CH₃OH* dissociation to CH₃O* and H* on the Rh(111) surface with 1.9 preadsorbed EtCp ligands per nm², periodic surface cell of 1.57 square nanometres by harmonic transition-state theory on RPBE//rev-vdW-DF2 -> log10 kf(200 °C) in s⁻¹ 2.0, log10 kf(300 °C) in s⁻¹ 3.7, log10 kf(400 °C) in s⁻¹ 4.9, log10 of the reverse rate coefficient in s⁻¹ per surface site at 300 °C, for unit coverages of the reacting species 7.9